Q: What does DFT-PBEsol give for La₂CoRh₂Ni (No. 12)?
A: The E_form is -0.45 eV/atom.

Q: What does DFT-PBEsol give for Mg₂Zn₂STe₃ (No. 25) (+1% axial strain in the [100] direction)?
A: The V/N is 28.0 A^3/atom.